DFT results

- low-density amorphous InGaZnO4 (5.24 g/cm³), O atom (bonded to 2 In and 1 Ga at 1.85 to 2.14 Å), defect-free, quenched sample 4: DFT-r2SCAN (remark: such values missed their lab check; a learned potential made the glass; the sign means little, as η is near 1) ¹⁷O quadrupole coupling C_Q (eQV_zz/h) -3.32 MHz, quadrupolar asymmetry parameter ηQ 0.91